{"formula": "strontium ruthenium oxide SrRuO3", "sg": "I4/mcm", "case": "+2% biaxial strain in (001), no Poisson relaxation", "xc": "PBE", "density of states within about 0.2 eV of the Fermi level [states/eV per atom]": 0.447, "spin polarisation near the Fermi level [%]": -39.76, "largest spin moment on one atom [μB]": 1.357, "energy relative to the unstrained cell [meV/atom]": 10.29, "mean in-plane stress, positive in tension [GPa]": 6.626, "experiment": "unstrained SrRuO3 (perovskite, Pnma): ordered moment = 1.4 μB (for Ru, neutron diffraction)"}